First-principles data

Task: estimate the HSE06 ΔSCF on r2SCAN+rVV10 geometries result for a Hf atom (bonded to 4 Cl, and to 2 F of the surface) of intact adsorbed HfCl4 on amorphous HfO2 with 6.7 F per nm² (coverage 0.84 per nm²) (remark: its lab check passed, but had no case like this; one small patch, and a learned potential made the glass; the surface is metastable, as it has a lower form; its calibration, in a metal, may not carry over; a bond of the surface opens; less sure for a transition metal in a compound).
Answer: EB(Hf 4f7/2) (adsorbate-free surface E_vac = 0, calibrated to one experimental line) 22.93 eV